DFT results

r²SCAN+rVV10 predicts that the ligand transfer O* + PF5 → O-PF4* + F*, which hands F to a top Si atom (originally bonded to 4 O) on a-SiO₂ with 1.4 free OH/nm² (periodic surface cell, 1.45 nm² in area) (remark: not checked against measurements; one patch of a glass that a learned potential made; the site is in a strained three-membered ring; the surface is metastable, as it has a lower form) has an adsorption energy before reaction (negative if bound) of -0.62 eV.

RPBE//r²SCAN+rVV10 gives the reaction PH3(g) → PH2* + H* (dissociative adsorption; PH2 goes to the In rest atom and H to the In adatom) at an adatom and the nearest rest atom (bare In and bare In) on In-adatom-stabilized clean InN(0001)-(2×2) surface (slab model with a 1.30 nm² lateral cell) (remark: not checked against measurements; its electronic state is in doubt; the surface has already gained unpaired spins) an adsorption energy before reaction (negative if bound) of -0.28 eV.

HSE06-D3(BJ)//r²SCAN+rVV10 with a ωB97M-V cluster correction predicts that the reaction N-SiMe(NMe2)2* + NH3 → N-SiMe(NH2)(NMe2)* + HNMe2 (co-reactant's ligand exchange; following N-H* + SiMe(NMe2)3 → N-SiMe(NMe2)2* + HNMe2; the grafted Si is bonded to one NH of the surface) on β-Si3N4(0001) with 6.0 NH2 and 6.0 NH per nm² (1.50 nm² cell) (remark: not checked against measurements) has an adsorption energy before reaction (negative if bound) of -0.39 eV, a reaction energy (from the separated reactants to the separated products) of 0.03 eV, a reaction energy (from the separated reactants to the adsorbed products, before desorption) of -0.32 eV and a desorption energy of the gaseous product of 0.35 eV.

r²SCAN+rVV10 predicts that the ligand transfer F* + AlCl(CH3)2 → Cl* + AlF(CH3)2, which hands Cl to a top Cd atom (originally bonded to 7 F) on (111) facet of CdF₂ (periodic surface cell, 1.50 nm² in area) (remark: not checked against measurements) has an adsorption energy before reaction (negative if bound) of -2.06 eV and a reaction energy (from the separated reactants to the separated products) of -0.98 eV.

rev-vdW-DF2//r²SCAN+rVV10 gives the etch step *GaF + HF(g) → *GaF-F + H (on 1 As) (HF splitting its H-F bond; once the site has reacted with 1 HF) on GaAs(110) (clean surface) (simulation box with 1.35 nm² in-plane area) (remark: not checked against measurements) an adsorption energy before reaction (negative if bound) of -0.84 eV.

ωB97M-V//r²SCAN+rVV10 gives the ligand transfer F* + SiHCl(CH3)2 → Cl* + SiHF(CH3)2, which hands Cl to a top Pb atom (originally bonded to 7 F) on β-PbF₂ (111) facet (periodic surface cell, 1.35 nm² in area) (remark: not checked against measurements) an adsorption energy before reaction (negative if bound) of -0.50 eV.

RPBE//r²SCAN+rVV10 predicts that the etch step CF3I(g) → CF3 (on 1 O) + I (on 1 Al), with the surface's O-Al and O-Al formed, and O-Al parted (CF3I breaking its C-I bond) on clean amorphous Al₂O₃ surface (simulation box with 1.11 nm² in-plane area) (remark: not checked against measurements; one patch of a glass that a learned potential made) has an adsorption energy before reaction (negative if bound) of -0.06 eV and a reaction energy (from the separated reactants to the product) of -0.81 eV.

r²SCAN+rVV10 gives the etch step (*GeH)(*Si)2SiH + Cl2(g) → (*GeH)(*Si)SiHCl + *SiCl (Cl2 breaking the Si-Si back bond) on Si0.5Ge0.5(100)-(2×1), with one H on each dimer atom (at the Si that starts bonded to H at 1.49, Si at 2.35, Si at 2.36 and Ge at 2.46 Å, whose 2.36 Å bond breaks, 1.22 nm² cell) (remark: not checked against measurements; one random arrangement of the alloy) an adsorption energy before reaction (negative if bound) of -0.30 eV and a reaction energy (from the separated reactants to the product) of -2.27 eV.